Computed values

According to r²SCAN with a full core hole, an O atom (neighbours Zn at 1.88 Å (which has 4 O), Zn at 1.91 Å (4 O), Zn at 1.93 Å (4 O); 2.98 Å from the defect) at an O vacancy (charge 0; the missing O was bonded to 2 In, 1 Ga and 1 Zn; nearest metals In at 2.3 Å, In at 2.4 Å, Zn at 2.5 Å, Ga at 3.0 Å and Zn at 3.2 Å) in amorphous In-Ga-Zn oxide (In:Ga:Zn = 2:1:3) (1 eV broadening, energy scale calibrated to ZnO's measured peak) (remark: not checked against measurements; a learned potential made the glass) has an oxygen K-edge photoabsorption cross section at peak 1 of 2 of 1.26 Mb and an O K-edge absorption cross section at the 2nd of 2 peaks of 0.49 Mb.
According to r²SCAN with a full core hole, an O atom (neighbours In at 2.06 Å (which has 5 O), In at 2.09 Å (4 O), In at 2.14 Å (6 O); 3.53 Å from the defect) at an O vacancy (charge +2; the missing O was bonded to 3 In; nearest metals In at 2.5 Å, In at 2.6 Å, In at 2.9 Å, Ga at 3.1 Å and In at 3.2 Å) in amorphous In-Ga oxide (In:Ga = 3:1) (1 eV broadening, energy scale calibrated to ZnO's measured peak) (remark: not checked against measurements; a learned potential made the glass; includes a lasting rearrangement of the glass) has an oxygen K-edge photoabsorption cross section at peak 1 of 5 of 0.98 Mb, an O K-edge absorption cross section at the 2nd of 5 peaks of 0.66 Mb, a σ_abs at the 3rd of 5 O K-edge peaks of 0.50 Mb, an O K-edge absorption cross section at the 4th of 5 peaks of 0.40 Mb and an O K-edge absorption cross section at the 5th of 5 peaks of 0.44 Mb.
At the r²SCAN with a full core hole level, an O atom (neighbours Ga at 1.83 Å (which has 4 O), Zn at 1.90 Å (3 O), In at 2.10 Å (5 O); 2.88 Å from the defect) at an O vacancy (charge +2; the missing O was bonded to 2 Ga and 1 Zn; nearest metals Ga at 2.5 Å, Ga at 2.9 Å, Zn at 3.0 Å, Ga at 3.6 Å and In at 3.8 Å) in low-density amorphous InGaZnO₄ (4.75 g/cm³) (1 eV broadening, energy scale calibrated to ZnO's measured peak) (remark: not checked against measurements; a learned potential made the glass) shows an oxygen K-edge photoabsorption cross section at peak 1 of 3 of 1.36 Mb, an O K-edge absorption cross section at the 2nd of 3 peaks of 0.60 Mb and a σ_abs at the 3rd of 3 O K-edge peaks of 0.43 Mb.
According to r²SCAN with half a core hole, an O atom (neighbours Ga at 1.81 Å (which has 4 O), Zn at 1.91 Å (4 O), Zn at 1.94 Å (4 O)) in amorphous GaZnO_x (Ga/Zn = 2/1) (defect-free, quenched sample 1, 1 eV broadening, energy scale calibrated to ZnO's measured peak) (remark: not checked against measurements; a learned potential made the glass) has an oxygen K-edge photoabsorption cross section at peak 1 of 2 of 1.16 Mb and an O K-edge absorption cross section at the 2nd of 2 peaks of 0.47 Mb.
According to r²SCAN with half a core hole, an O atom (neighbours In at 2.04 Å (which has 6 O), In at 2.07 Å (5 O), In at 2.18 Å (6 O)) in a-InGaZnO (In:Ga:Zn = 4:1:1) (defect-free, quenched sample 6, 1 eV broadening, energy scale calibrated to ZnO's measured peak) (remark: not checked against measurements; a learned potential made the glass) has an oxygen K-edge photoabsorption cross section at peak 1 of 2 of 1.30 Mb and an O K-edge absorption cross section at the 2nd of 2 peaks of 0.99 Mb.
At the r²SCAN with half a core hole level, an O atom (neighbours Ga at 1.80 Å (which has 4 O), Ga at 1.85 Å (5 O), Ga at 1.93 Å (5 O)) in amorphous InGaO_x (In/Ga = 1/5) (defect-free, quenched sample 1, 1 eV broadening, energy scale calibrated to ZnO's measured peak) (remark: not checked against measurements; a learned potential made the glass) shows an oxygen K-edge photoabsorption cross section at peak 1 of 3 of 0.93 Mb, an O K-edge absorption cross section at the 2nd of 3 peaks of 1.12 Mb and a σ_abs at the 3rd of 3 O K-edge peaks of 0.69 Mb.
According to r²SCAN with a full core hole, an O atom (neighbours Ga at 1.92 Å (which has 4 O), Ga at 1.93 Å (4 O), Zn at 2.22 Å (4 O), Zn at 2.25 Å (4 O); 1.72 Å from the defect) at an O vacancy (charge +2; the missing O was bonded to 2 Ga and 1 Zn; nearest metals Ga at 2.0 Å, Zn at 2.1 Å, Zn at 2.7 Å, Ga at 3.2 Å and Ga at 3.2 Å) in a-InGaZnO (In:Ga:Zn = 2:3:1) (1 eV broadening, energy scale calibrated to ZnO's measured peak) (remark: not checked against measurements; a learned potential made the glass; includes a lasting rearrangement of the glass) has an oxygen K-edge photoabsorption cross section at peak 1 of 2 of 1.53 Mb and an O K-edge absorption cross section at the 2nd of 2 peaks of 0.99 Mb.
At the r²SCAN with a full core hole level, an O atom (neighbours Ga at 1.85 Å (which has 4 O), Zn at 1.93 Å (4 O), Zn at 1.96 Å (4 O); 3.1 Å from the defect) at an O vacancy (charge 0; the missing O was bonded to 4 Zn; nearest metals Zn at 1.6 Å, Zn at 1.7 Å, Zn at 1.9 Å, Zn at 2.4 Å and Zn at 3.1 Å) in amorphous GaZnO_x (Ga/Zn = 1/5) (1 eV broadening, energy scale calibrated to ZnO's measured peak) (remark: not checked against measurements; a learned potential made the glass) shows an oxygen K-edge photoabsorption cross section at peak 1 of 2 of 1.17 Mb and an O K-edge absorption cross section at the 2nd of 2 peaks of 0.43 Mb.